Computed values

With transition-state theory on rev-vdW-DF2//r²SCAN+rVV10, we obtain for the reaction (O)2Ta(NMe2)3* + H2O → (O)2Ta(NMe2)2(OH)* + HNMe2 (co-reactant's ligand exchange; following O-H* + Ta(NMe2)5 → O-Ta(NMe2)4* + HNMe2 and then O-H* + O-Ta(NMe2)4* → (O)2Ta(NMe2)3* + HNMe2; the grafted Ta is bonded to two O of the surface) on a-SiO2 surface with an areal OH density of 4.1 × 10¹⁴ cm⁻² (1.45 nm² supercell) (remark: r2SCAN+rVV10 missed its lab check on barriers; a higher saddle may lie on the way; one patch of a glass that a learned potential made) a log10 of the rate constant of crossing the barrier in s⁻¹ (from the adsorbed state, 300 °C) of 8.0 and a log10 of the rate constant of crossing the barrier in s⁻¹ (from the adsorbed state, 400 °C) of 8.6.